DFT results

* m-ZrO₂, Ga–Si defect pair (Ga_Zr–Si_Zr), charge 0, spin 1/2, about C1 symmetry, nucleus: O with 1 O at 2.13 Å and 3 Zr at 2.16 to 2.22 Å, with the most spin: r2SCAN on HSE06 geometries (remark: a lower, rearranged state exists; in a test radical the isotropic part was over 25% off the all-electron value) ¹⁷O A_iso -108 MHz, electron–nuclear dipolar coupling constant T for ¹⁷O (A∥ = A_iso + 2T) -87.0 MHz
* corundum (Al₂O₃), Ga–La defect pair (Ga_Al–La_Al), charge +1, spin 1/2, about C1 symmetry, nucleus: O with 2 Al at 1.89 to 1.94 Å, 1 Ga at 1.94 Å, 1 O at 2.13 Å and 1 La at 2.22 Å, 2.13 Å from the atom with the most spin: DD-PBE0 on HSE06 geometries ¹⁷O A_iso -74.3 MHz, electron–nuclear dipolar coupling constant T for ¹⁷O (A∥ = A_iso + 2T) -52.8 MHz, ¹⁷O quadrupolar coupling constant C_Q -4.36 MHz, net unpaired spin inside the atomic Voronoi polyhedron 0.303 electrons